Calculated properties

| Crystal | Space group | Theory | Result |
|---|---|---|---|
| Pa1 Te6 Tl3 U2 | C2/m | r2SCAN+rVV10 | enthalpy of formation -0.80 eV/atom |
| Cu2P3O10 | P21/m | DFT-r2SCAN | minimum phosphorus–oxygen bond distance d_min 1.49 Å; minimum copper–oxygen bond distance d_min 1.89 Å |